r2SCAN+D3(BJ) predicts that AsS (space group P63/mmc) (at 4.5 GPa) has a density of 5.096 g/cm³, a mean distance to the nearest neighbour of 2.631 Å and a shortest distance from As to another atom of 2.631 Å. In experiments on AsS (P21/c) at ambient pressure, the density is 3.55 g/cm³. r²SCAN predicts that Ta₅VRhNi (space group P1) (P1-ordered, unlike-pair fraction 58%) has a density of 14.46 g/cm³, a mean distance to the nearest neighbour of 2.584 Å, a lattice constant a of 7.113 Å, a lattice constant b of 7.116 Å and a lattice constant c of 8.737 Å. GGA-PBEsol gives Ni2Cu7 (space group Immm) a density of 9.378 g/cm³, a mean distance to the nearest neighbour of 2.468 Å, a lattice constant a of 2.494 Å, a lattice constant b of 3.544 Å, a lattice constant c of 22.53 Å and a mean distance from the Ni site to its 11 nearest neighbours of 2.482 Å. r²SCAN predicts that Fr8Pd4Bi3Sb (space group Imm2) has a density of 6.826 g/cm³, a mean distance to the nearest neighbour of 3.142 Å, a lattice constant a of 12.25 Å, a lattice constant b of 14.71 Å, a lattice constant c of 7.987 Å and a mean distance from the Bi site to its 2 nearest neighbours of 2.662 Å. r²SCAN predicts that AgCd (space group Pm3̄m) (+1.5% biaxial strain parallel to (001)) has a density of 9.725 g/cm³, a mean distance to the nearest neighbour of 2.903 Å, a shortest distance from Cd to its first shell of neighbours of 2.903 Å, a longest distance from Cd to its first shell of neighbours of 2.903 Å and a strain normal to the (001) plane of -2.847 %. r²SCAN predicts that Y2CrTeO8 (space group Cmmm) has a density of 5.284 g/cm³, a mean distance to the nearest neighbour of 1.951 Å, a lattice constant a of 6.762 Å, a lattice constant b of 7.048 Å, a lattice constant c of 6.401 Å and a mean distance from the Y site to its 6 nearest neighbours of 2.234 Å. HSE06 predicts that Ca₂Pb₃O₈ (space group C2/m) has a density of 6.975 g/cm³, a mean distance to the nearest neighbour of 2.183 Å, a lattice constant a of 11.54 Å, a lattice constant b of 6.605 Å, a lattice constant c of 5.543 Å and a β of the conventional cell of 110.8 °. GGA-PBEsol predicts that SnCd₅S₃Te₃ (space group Cm) has a density of 6.632 g/cm³, a mean distance to the nearest neighbour of 2.745 Å, a lattice constant a of 21.12 Å, a lattice constant b of 4.061 Å, a lattice constant c of 7.169 Å and a β of the conventional cell of 109.2 °. r²SCAN gives BaSrIn2Sb2 (space group P-3m1) a density of 5.515 g/cm³, a mean distance to the nearest neighbour of 3.139 Å, a lattice constant a of 4.700 Å, a lattice constant c of 10.99 Å and a mean distance from the In site to its 3 nearest neighbours of 2.986 Å. GGA-PBEsol predicts that Al₃Co₄Ag (space group P3m1) has a density of 6.917 g/cm³, a mean distance to the nearest neighbour of 2.453 Å, a lattice constant a of 2.690 Å, a lattice constant c of 16.26 Å and a mean distance from the Al site to its 12 nearest neighbours of 2.662 Å. r²SCAN predicts that Mg₄CrSTe₄ (space group I4̄) has a density of 3.765 g/cm³, a mean distance to the nearest neighbour of 2.598 Å, a lattice constant a of 10.19 Å, a lattice constant c of 5.874 Å and a mean distance from the Cr site to its 4 nearest neighbours of 2.716 Å. r²SCAN predicts that NbVTi₄Si₂C₈ (space group Pm) has a density of 4.121 g/cm³, a mean distance to the nearest neighbour of 1.943 Å, a lattice constant a of 5.793 Å, a lattice constant b of 3.256 Å, a lattice constant c of 10.42 Å and a β of the conventional cell of 90.80 °. GGA-PBEsol gives RhNi3Cu4 (space group I4/mmm) a density of 9.808 g/cm³, a mean distance to the nearest neighbour of 2.486 Å, a lattice constant a of 3.537 Å, a lattice constant c of 14.43 Å and a mean distance from the Ni site to its 12 nearest neighbours of 2.508 Å. r²SCAN predicts that TaCo (space group P4/mmm) (remark: not the ground state) has a density of 13.73 g/cm³, a mean distance to the nearest neighbour of 2.661 Å, a lattice constant a of 3.072 Å, a lattice constant c of 3.074 Å and a mean distance from the Co site to its 14 nearest neighbours of 2.837 Å. GGA-PBEsol predicts that Ni₃CuIn₂ (space group P3m1) has a density of 9.063 g/cm³, a mean distance to the nearest neighbour of 2.500 Å, a lattice constant a of 2.909 Å, a lattice constant c of 11.73 Å and a mean distance from the Ni site to its 12 nearest neighbours of 2.719 Å. r²SCAN gives NaCuZrSe₃ (space group Cmcm) a density of 5.199 g/cm³, a mean distance to the nearest neighbour of 2.562 Å, a lattice constant a of 3.845 Å, a lattice constant b of 13.56 Å, a lattice constant c of 10.16 Å and a mean distance from the Se site to its first shell of neighbours of 2.414 Å. GGA-PBEsol gives SrPbSSe (space group R3m) a density of 6.054 g/cm³, a mean distance to the nearest neighbour of 3.000 Å, a lattice constant a of 4.280 Å, a lattice constant c of 21.05 Å and a mean distance from the Pb site to its 6 nearest neighbours of 3.035 Å. rev-vdW-DF2 gives Te (space group P212121) a density of 6.300 g/cm³, a mean distance to the nearest neighbour of 2.912 Å, a lattice constant a of 6.712 Å, a lattice constant b of 6.771 Å, a lattice constant c of 11.84 Å and a shortest distance from Te to another atom of 2.803 Å. Measurements on Te (rhombic) find a density of 6.24 g/cm³ (293 K). r2SCAN+rVV10 gives VHf3S4Te4 (space group P3m1) a density of 6.586 g/cm³, a mean distance to the nearest neighbour of 2.642 Å, a lattice constant a of 3.723 Å, a lattice constant c of 25.74 Å and a mean distance from the Hf site to its 6 nearest neighbours of 2.654 Å. HSE06 predicts that Be₂GeSiAs₄ (space group Ama2) has a density of 4.513 g/cm³, a mean distance to the nearest neighbour of 2.272 Å, a lattice constant a of 7.576 Å, a lattice constant b of 7.575 Å and a lattice constant c of 10.73 Å. r²SCAN predicts that Cu₂SnO₄ (space group C2/m) has a density of 6.245 g/cm³, a mean distance to the nearest neighbour of 1.918 Å, a lattice constant a of 11.25 Å, a lattice constant b of 3.320 Å, a lattice constant c of 4.764 Å and a β of the conventional cell of 112.2 °. r²SCAN predicts that ScAu4Sn (space group F-43m) has a density of 13.23 g/cm³, a mean distance to the nearest neighbour of 2.918 Å, a lattice constant a of 7.817 Å and a mean distance from the Au site to its 6 nearest neighbours of 2.764 Å. GGA-PBEsol gives TiMo₄Cu (space group F4̄3m) a density of 8.597 g/cm³, a mean distance to the nearest neighbour of 2.707 Å, a lattice constant a of 7.260 Å and a mean distance from the Mo site to its 6 nearest neighbours of 2.567 Å. r²SCAN gives CrCuAl (space group I4mm) (remark: not the ground state; doubtful) a density of 6.392 g/cm³, a mean distance to the nearest neighbour of 2.553 Å, a lattice constant a of 2.553 Å, a lattice constant c of 11.36 Å and a mean distance from the Cu site to its 13 nearest neighbours of 2.672 Å.